Computed values

According to HSE06, a complex of a Si-on-C antisite and a vanadium-for-Si substitution in 4H-carborundum (4H polytype, charge -1, spin 1, on the quasi-cubic site of C and the quasi-cubic site of Si, about C3v symmetry, nucleus: Si with 4 C at 1.89 to 1.91 Å, 4.33 Å from the atom with the most spin) (remark: the isotropic part lacks core polarization) has a weakest principal silicon-29 hyperfine coupling of 1.96 MHz, a ²⁹Si principal hyperfine coupling constant (intermediate in magnitude) of 1.96 MHz and a ²⁹Si A-tensor eigenvalue of greatest magnitude of 2.29 MHz.